DFT results

Task: estimate the r²SCAN result for Ca1 Cu2 In3 (P6/mmm).
Answer: mean Bader charge on calcium atoms 1.41 e, mean Bader charge on copper atoms -0.39 e and mean Bader charge on indium atoms -0.21 e

Task: estimate the r2SCAN+rVV10 result for Y2SnAs (R-3m).
Answer: mean Bader charge on yttrium atoms 1.70 e, mean Bader charge on tin atoms -1.51 e and mean Bader charge on arsenic atoms -1.88 e